Simulation summary

formula & space group & case & theory & remark & result \\
\hline
regular Si-Si bond with added H and Cl near the interface of SiO2 on Si(001) (model 2) & - & depth in Si = 1.9 Å, relative to interface 1 & r2SCAN meta-GGA & one site in one model; this method missed its lab check & bond length Si-H (q = 0) 1.465 Å; harmonic Si-H stretch wavenumber, charge state 0 2353 cm^-1; anharmonic Si–H stretch-mode frequency at charge state 0 2303 cm^-1; harmonic Si-D stretch wavenumber at charge state 0 1693 cm^-1; anharmonic Si-D stretching frequency, charge state 0 1667 cm^-1 \\
wurtzite Al0.75Sc0.25N with Ga on 16.7% of the cation sites & - & stress-free, one quasi-random Al28Sc12Ga8N48 cell, single domain & r2SCAN meta-GGA & not checked against measurements & elastic stiffness constant C$_{11}$ 324 GPa; elastic stiffness constant C$_{12}$ 144 GPa; elastic stiffness constant C$_{13}$ 124 GPa; elastic stiffness constant C$_{33}$ 262 GPa; elastic stiffness constant C$_{44}$ 100 GPa \\
monoclinic HfO$_2$($\bar{1}$11) after fluorination to a coverage of 18.3 F/nm² & - & one impact of a neutral 25 eV Ar atom, incident along the normal, aimed at a point 0.1 Å from the highest Hf atom, on a line that passes 0.54 Å from F 1.8 Å above the top and 0.10 Å from Hf at the top, slab at 0 K & RPBE on r2SCAN geometries & not checked against measurements; one trajectory, not a mean & total-energy difference, final state (relaxed slab, departed species at rest) minus initial state (undisturbed slab, free projectile) 1.00 eV \\
antipolar orthorhombic (Pbca) ZrO2 with Sr on 3.12% of the cation sites and compensating vacancies on 1.56% of the O sites & - & clamped to the polar phase's (001) plane at +1% biaxial strain, in its own lowest orientation, one quasi-random Zr31SrO63 cell & r2SCAN meta-GGA & not checked against measurements & relative energy (polar Pca2_1 film = 0) -13.4 meV per formula unit \\
gas-phase ion-pair formation e⁻ + In(hfac) → In⁺ + hfac⁻ + e⁻ & - & hfac: hexafluoroacetylacetonato & PBE0-D3(BJ)//ωB97X-D3(BJ) & not checked against measurements & thermochemical onset at 0 K 6.03 eV \\
wurtzite GaN with Li on 4.17% of the cation sites and Nb on 4.17% of the cation sites & - & stress-free, one quasi-random Ga44Li2Nb2N48 cell, single domain & HSE06 hybrid DFT & the same calculation in r2SCAN+rVV10 missed its lab check & piezoelectric modulus d$_{33}$ 3.1 pm/V; piezoelectric modulus d$_{31}$ -1.5 pm/V; piezoelectric modulus d$_{15}$ -2.8 pm/V; thin-film piezoelectric coefficient d33,f along c, substrate-clamped 2.36 pm/V \\
a-InZnO (In:Zn = 1:2) & - & interstitial H (charge 0; as H on metal; nearest metals Zn at 1.7 Å, Zn at 1.8 Å, Zn at 2.9 Å, In at 3.1 Å and Zn at 3.2 Å) & HSE06 on r2SCAN geometries & not checked against measurements; a learned potential made the glass; this form is never the stable one in HSE06 & standard deviation σ of the entire In, Ga and H hyperfine pattern in ESR 15.2 mT; rms EPR linewidth ΔB$_{rms}$ (whole pattern, In, Ga and H hyperfine structure, top-contributing nucleus left out) 9.5 mT; normalized participation ratio of the spin density (~160-atom cell) 0.047 \\
beta-silicon nitride & P6$_3$/m, No. 176 & C$_\text{i}$ center, charge -1, spin 1/2, about Cs symmetry, nucleus: N with 3 Si at 1.73 to 1.74 Å, 3.47 Å from the atom with the most spin, mean of 2 alike & HSE06 hybrid DFT & - & site-projected net spin of p character (PAW sphere) 0.003 electrons \\
TiO$_2$ in the rutile structure & - & (101) film at -2% biaxial strain, space group P21/c, the ideal rutile cell's axes, single domain at 0 K and fixed strain & DFT-LDA & the same calculation in r2SCAN+rVV10 missed its lab check; functionals disagree over twofold along one direction; undoped rutile TiO2 comes out much too soft & average static permittivity ⟨ε$_s$⟩ 172; static dielectric constant ε$_s$ normal to the film plane 243; static dielectric constant along a 165; static permittivity ε$_b$ 139; static dielectric constant along c 211 \\
ordered Hf$_{0.5}$Zr$_{0.5}$O$_2$ & Pc, No. 7 & H$_\text{i}$-V$_\text{Zr}$ complex, polar orthorhombic phase, Hf and Zr in alternate (001) planes, charge -3, atom: O with 2 Hf at 2.06 to 2.09 Å and 1 Zr at 2.13 Å, 2.3 Å from the defect & r2SCAN ΔSCF & such values missed their lab check & O 1s BE shift referenced to the same crystallographic site in the pristine host -1.22 eV; O 1s core-level shift with respect to the site-averaged pristine bulk value -0.99 eV; initial-state O 1s binding-energy shift with respect to the corresponding site in the pristine crystal -1.16 eV; final-state relaxation contribution to the O 1s BE shift from the perfect-lattice value at the same site -0.06 eV \\
cubic SrTiO3 & Pm-3m & Si on Ti's site, in the growth that favours it most, with chemical potentials relative to the elements of -0.34 eV for Si and -1.28 eV for Ti & r2SCAN with HSE06 band edges + a polaron self-interaction correction & not checked against measurements & ΔE$_f$(q = +1) with the Fermi energy at the VBM 0.48 eV \\
hydrogenated amorphous silicon nitride (SiN:H) with 20% H (modelled as Si44N62H26) & - & one Xe atom, at one cell's bottleneck, in a ring of 6 Si, 5 N and 1 H atoms, centred 0.79 Å from the nearest atom of the undisturbed glass, closest contact Xe to H 2.36 Å & rev-vdW-DF2 on r2SCAN+rVV10 geometries & not checked against measurements; the glass is a bond-switching model; bonds of the glass change & overall permeation barrier along the optimal minimum-energy path (MEP) through the glass, referenced to the isolated gas species 6.71 eV; energy barrier for diffusion along the easiest path through the glass (highest point minus lowest-energy site) 7.19 eV \\
Al-terminated Al$_3$Ta(110) surface with adsorbed Al(N(CH$_3$)$_2$)F & - & - & rev-vdW-DF2 & this method missed its lab check & formation energy referenced to solid Al and gas-phase CH$_4$, NH$_3$, HF and H$_2$ -1.26 eV \\
low-density non-crystalline InGaZnO$_4$ (mass density 5.24 g/cm³) & - & O atom (bonded to 1 In, 1 Ga and 1 Zn; 3.47 Å from the defect) at interstitial H (charge +1; as a hydroxyl; nearest metals In at 2.6 Å, Zn at 2.7 Å, Zn at 2.7 Å, Zn at 2.7 Å and Ga at 3.3 Å) & r2SCAN meta-GGA & not checked against measurements; a learned potential made the glass; without the cell's charged background, about 0.2 eV higher per unit of positive charge; with the core hole its sign may differ & initial-state O 1s binding energy relative to the average for oxygen in the defect-free film -0.19 eV; ΔE$_B$(O 1s, initial state) with respect to the same site in the defect-free cell 0.05 eV \\
hydroxylated m-ZrO$_2$($\bar{1}$11) with 4.5 × 10¹⁴ bridging OH/cm² & - & reaction Ru(EtCp)2 → Ru(EtCp)* + EtCp* (Ru(EtCp)2 = bis(ethylcyclopentadienyl)ruthenium), 1.33 nm² surface unit cell, gas-phase pressure of 10 Pa & transition-state theory on r2SCAN+rVV10 & this method missed its lab check on sticking probabilities; the saddle may be that of another motion; with estimated vibrations & log10 of the frequency factor for reaction of the adsorbed molecule in s⁻¹ at 250 °C 12.0; decadic logarithm of the rate coefficient in s⁻¹ for reaction out of the adsorbed state at 250 °C -11.0 \\
reaction NiHI(g) → NiH(g) + I(g) & - & - & ωB97M-V//ωB97X-D3(BJ) & not checked against measurements & BDE(0 K) 2.11 eV \\